low-density amorphous InGaZnO4 (5.53 g/cm³), 24 Zn atoms, quenched sample no. 1, free of defects; DFT-r2SCAN (remark: such values missed their lab check; a learned potential made the glass); overall mean magnitude of the ⁶⁷Zn NMR quadrupolar coupling C_Q: 21.3 MHz; average absolute ⁶⁷Zn NQCC (C_Q) across the 20 sites bonded to 4 O atoms: 21.7 MHz; average absolute ⁶⁷Zn NQCC (C_Q) across the 4 sites bonded to 5 O atoms: 19.4 MHz
N2O adsorbed on α-cristobalite SiO2(101) with 4.9 Si-CH3 per nm², coverage 0.61 per nm², reacted: CH3N2O (with CH3 from the surface, on Si); RPBE-D3//r²SCAN+rVV10 (remark: not checked against measurements; other products may be lower); adsorption energy of the reacted state relative to the gas-phase molecule (negative if exothermic): -0.19 eV
hydroxylated monoclinic HfO2(-111), with 2.3 terminal OH and 2.3 bridging OH per nm², C atom (in C6H16HfN2; bonded to 2 H, N and C; C-N 1.45 Å, C-C 1.52 Å) of the adsorbed product of the step O-H* + O-Hf(NEtMe)3* → (O)2Hf(NEtMe)2* + HNEtMe (earlier: Hf(NEtMe)4 binds at O-H and loses NEtMe as HNEtMe), coverage 0.76 per nm²; r²SCAN on r²SCAN+rVV10 geometries (remark: the product may have lower forms); ground-state QTAIM charge of C: 0.39 e; Bader charge of C with the core hole (hole charge included): -0.73 e; Bader electron gain ΔN of the adsorbate in response to core ionization (overestimates the transferred charge): 0.16